Calculated properties

At the vdW-DF3-opt2 level, Sr2CaV2O8 (Cm, #8) (remark: doubtful: it includes the strain energy of another functional's geometry) shows an alloy formation enthalpy from the C2/m parent compounds Ca3V2O8 and Sr3V2O8 of 5.783 meV atom⁻¹.